Simulation summary

1. Ti-Pt-In compound TiPtIn (space group P-62m): MACE-MPA-0 (machine-learned potential) V/N 18.0 Å^3/atom